Simulation summary

HSE06 ΔSCF on r²SCAN geometries gives a Si antisite on the C site complexed with a vanadium dopant on a Si site in 4H-SiC [P6_3mc, hexagonal] (4H polytype, charge +1, on the C site with 4 Si at 1.89 Å and the Si site with 4 C at 1.88 to 1.89 Å, atom: V with 4 C at 1.91 to 2.37 Å and 4 Si at 2.29 to 2.63 Å, part of the defect) (remark: such values missed their lab check, which had only other elements) a core-level shift of the V 2p binding energy, referenced to vanadium (V) substituting for Si in charge state +1 of -0.92 eV.